DFT results

Within a constant relaxation time in r²SCAN with spin-orbit coupling, Na2AgBi (Cmcm) (temperature: 600, doping: 19) is found to have a Seebeck coefficient at 600 K and an electron concentration of 10¹⁹ cm⁻³ in the constant relaxation time approximation of -299 μV K⁻¹ and a p-type Seebeck coefficient S (10¹⁹ cm⁻³, 600 K, CRTA) of 427 μV K⁻¹.
Within a constant relaxation time in r²SCAN, Na2CuSb (Cmcm) (temperature: 600, doping: 19) is found to have a Seebeck coefficient at 600 K and an electron concentration of 10¹⁹ cm⁻³ in the constant relaxation time approximation of -329 μV K⁻¹ and a p-type Seebeck coefficient S (10¹⁹ cm⁻³, 600 K, CRTA) of 414 μV K⁻¹.